## HfZrO4 [Pc], F on O's site next to La on Zr's site, polar orthorhombic phase, Hf and Zr in alternate (001) planes, charge -1, spin 1/2, on the O site with 1 Hf and 2 Zr at a mean 2.11 Å, about C1 symmetry, nucleus: O with 2 Zr at 2.01 to 2.21 Å and 1 Hf at 2.08 Å, 2.21 Å from the atom with the most spin
r2SCAN on HSE06 geometries results
remark: this charge is never the stable one
oxygen-17 quadrupole coupling constant (QCC): 1.70 MHz
net spin within the atom's Voronoi cell: 0.049 electrons

## amorphous In-Ga oxide (In:Ga = 1:1), O atom (bonded to 2 In and 1 Ga; 2.76 Å from the defect) at interstitial H (charge -1; as H on metal; nearest metals Ga at 1.5 Å, Ga at 1.7 Å, Ga at 2.9 Å, In at 3.0 Å and In at 3.3 Å)
DFT-r2SCAN results
remark: not checked against measurements; a learned potential made the glass; usually not the lowest form at this charge; without the cell's charged background, about 0.2 eV higher per unit of positive charge; with the core hole its sign may differ
initial-state chemical shift of the O 1s binding energy from its mean in the defect-free film: -0.41 eV
O 1s binding energy shift in the initial-state approximation, relative to the same atom without the defect: 0.05 eV